Within r²SCAN, interstitial rhenium diffusion in HfB₂ (P6/mmm, no. 191) is found to have a magnetic moment of Re at the transition state of 0 Bohr magnetons, a transition-state relaxation volume of 32.3 Å^3, a minimum Re-B distance at the transition state of 1.91 Å and a minimum Re-Hf distance at the transition state of 2.35 Å.